According to HSE06 hybrid DFT, the CdNaAs (001) surface in Pnma, orthorhombic (8.0-Å-thick slab) has an ionisation energy of 3.36 eV.
According to HSEsol, the Cs2TeCl4Br2 (100) surface in I4/mmm, tetragonal (3.8-Å-thick slab) has an ionisation energy of 6.76 eV.
At the WC level, the (010) surface of Ga5NPAs3 in Cm (5.7 Å film) shows an ionisation energy of 5.27 eV.
At the HISS level, the Fe2Sr2BaO6 (101) surface in I4/mmm, tetragonal (7.6-Å-thick slab) (remark: not the ground state; doubtful: this k-mesh is coarse for a metal) shows an ionisation energy of 5.17 eV.
At the DFT-LDA level, the (001) surface of Li2O in P42/mnm (4.6 Å film) shows an ionisation energy of 5.01 eV.
According to HISS, a freestanding sheet of SiSSe in P2_1/c, monoclinic (3-layer) has an ionisation energy of 7.24 eV.
According to DFT-LDA, the strontium zinc oxide (10-10) surface in P3_121, trigonal (6.5-Å-thick slab) has an ionisation energy of 4.09 eV.
According to r2SCAN meta-GGA, the (100) surface of SrMg2O3 in Immm (5.0 Å film) has an ionisation energy of 4.23 eV.